{"compound": "trigonal RaSr₂Cd₆As₆", "space_group": "P3̄1m", "method": "LAK", "remark": "doubtful: it includes the strain energy of another functional's geometry", "mixing energy relative to RaCd₂As₂ and SrCd₂As₂ in the P3̄m1 structure [meV atom⁻¹]": 12.88}